| Compound | Symmetry | System | Functional | Remark | Principal ⁶⁹Ga hyperfine value (smallest in size) [MHz] | Principal ⁶⁹Ga hyperfine value (middle in size) [MHz] | Principal ⁶⁹Ga hyperfine value (largest in size) [MHz] |
|---|---|---|---|---|---|---|---|
| β-Ga2O3 | C2/m | In on Ga's site next to a vacancy of O, charge +1, spin 1/2, on the Ga site with 4 O at a mean 1.84 Å and the O site with 3 Ga at a mean 1.91 Å, about Cs symmetry, nucleus: Ga with 5 O at 1.90 to 2.03 Å, 3.31 Å from the atom with the most spin, mean of 2 alike | DFT-HSE06 | this charge is never the stable one; the isotropic part lacks core polarization | 40.2 | 40.7 | 64.2 |
| wurtzite gallium nitride | - | (Ge_Ga + Mn_Ga) complex, charge +1, spin 2, about C1 symmetry, nucleus: Ga with 4 N at 1.93 to 1.98 Å, 3.18 Å from the atom with the most spin | DFT-HSE06 | the isotropic part lacks core polarization | 16.2 | 16.3 | 19.0 |